Simulation summary

formula & symmetry & system & method & remark & result \\
\hline
Li2GaAlO4 & C2/m & - & PET-OMat-S (machine-learned potential) & without LO-TO splitting & highest-frequency Γ mode without LO–TO splitting 623 cm-1 \\
cubic MoW$_3$ & Fm$\bar{3}$m & - & DFT-LDA & doubtful: the k-mesh, or the interpolation on it, may be too coarse & total density of states (TDOS) at E$_F$ 0.534 states/eV per atom; average electron speed at the Fermi level 5.007 10⁵ m/s \\
Mo4MnFeB4 & P4/m & - & DFT (PBEsol) & - & atomic volume 10.3 Å³ per atom \\
rhombohedral Zn$_3$TeO$_6$ & R3 & -2.4% (0001) biaxial strain & DFT (PBEsol) & doubtful & strain energy 13.98 meV atom⁻¹ \\